Calculated properties

## pristine p(2×2)-reconstructed Si(100) with buckled dimers, surface Si atom (bonded to 3 Si, and to N of the adsorbate; 0.4 Å below the adsorbate-free surface's top heavy atom) beside reacted SiH3(NiPr2) (split into C6H16NSi (on Si) and H (on Si)), surface coverage 0.85 nm⁻²
r2SCAN on r2SCAN+rVV10 geometries results
remark: other products may be lower
atoms-in-molecules (AIM) charge on Si in the ground state: 0.20 e
QTAIM charge of Si in the presence of the core hole, including the hole's charge: -0.63 e

## SiO₂ (amorphous, dried, strained and exposed Si, free OH: 1.4/nm²), surface Si atom (bonded to H and 3 O; 1.4 Å below the adsorbate-free surface's top heavy atom) beside reacted SiH3(NiPr2) (split into C6H16NSi (on O) and H (on Si)), surface coverage 0.69 nm⁻²
r2SCAN on r2SCAN+rVV10 geometries results
remark: one small patch, and a learned potential made the glass; the surface is metastable, as it has a lower form; other products may be lower
atoms-in-molecules (AIM) charge on Si in the ground state: 3.10 e
QTAIM charge of Si in the presence of the core hole, including the hole's charge: 3.10 e

## β-Si3N4 (P63/m), Sb on N's site, charge -2, on the N site with 3 Si at 1.73 to 1.74 Å, atom: Si with 2 N at 1.74 to 1.80 Å, 1 Sb at 2.37 Å and 1 Si at 2.43 Å, 1.6 Å from the defect
r2SCAN meta-GGA results
QTAIM atomic charge of Si in the ground state: 1.46 e
defect-induced change in the Bader charge on silicon: -1.62 e